First-principles data

Fe₃(O₂)₄(PO₄)₂ (P1̄, triclinic) by r²SCAN+U+rVV10 => single-crystal elastic constant C45 1.7 GPa, single-crystal elastic constant C46 2.8 GPa, single-crystal elastic constant C56 0.9 GPa
AgV₂O₆ (P1̄, triclinic) by r²SCAN => single-crystal elastic constant C44 59.2 GPa, single-crystal elastic constant C55 30.2 GPa, single-crystal elastic constant C66 54.4 GPa, single-crystal elastic constant C14 17.0 GPa, single-crystal elastic constant C15 -8.2 GPa, single-crystal elastic constant C16 5.2 GPa